## 4H-silicon carbide, Bi replacing Si (Bi_Si), 4H polytype, Si(h) site, q = +1, no phonon-carrier scattering, defect concentration 1×10²⁰ cm⁻³
PBEsol (partly with r²SCAN force constants) + T-matrix and Boltzmann transport results
remark: the same calculation in r2SCAN missed its lab check on dopants that give free carriers; from a small supercell, whose images affect the defect strongly
mean phonon-defect scattering rate from the mass change alone (2 THz): 6.3 ns⁻¹
mean phonon-defect scattering rate from the mass change alone (3 THz): 110 ns⁻¹
mean phonon-defect scattering rate from the mass change alone (4 THz): 800 ns⁻¹
mean phonon-defect scattering rate from the mass change alone (6 THz): 100 ns⁻¹
mean phonon-defect scattering rate from the mass change alone (8 THz): 59 ns⁻¹
mean phonon-defect scattering rate from the mass change alone (12 THz): 68 ns⁻¹